DFT results

| Formula | Symmetry | Method | Computed energy band gap [eV] |
|---|---|---|---|
| Pd$_5$Ni$_3$ | Cmmm, orthorhombic | DFT (r2SCAN) | 0.00 |